| Compound | Case | Theory | Remark | Result |
|---|---|---|---|---|
| iodine-assisted abstraction HCOOH* + I* → HCOO* + HI* on Mo(110) precovered with 5.3 I per nm² | 1.12 nm² surface supercell | harmonic transition-state theory on r²SCAN+rVV10//rev-vdW-DF2 | the same calculation in rev-vdW-DF2 missed its lab check on clean surfaces' barriers; the layer rearranges into a higher form than its reference, and a lower one may exist | 200 °C forward rate constant per site at unit coverages, log10(k/s⁻¹) -2.1; 300 °C forward rate constant per site at unit coverages, log10(k/s⁻¹) 0.8; 400 °C forward rate constant per site at unit coverages, log10(k/s⁻¹) 2.8; log₁₀(k_−1/s⁻¹), reverse step, per site with θ = 1 for each reacting adsorbate, T = 300 °C 6.0 |
| the reaction COOH* → CO* + OH* on Rh(100) | - | harmonic transition-state theory on optB88-vdW//rev-vdW-DF2 | the same calculation in rev-vdW-DF2 missed its lab check on barriers; the saddle is mainly another motion than the bond's breaking | log10 of the rate constant of the forward reaction in s⁻¹ at 200 °C 8.0; log10 of the rate constant of the forward reaction in s⁻¹ at 300 °C 9.0; log10 of the rate constant of the forward reaction in s⁻¹ at 400 °C 9.7; log₁₀(k_−1/s⁻¹), reverse step, per site with θ = 1 for each reacting adsorbate, T = 300 °C 1.6 |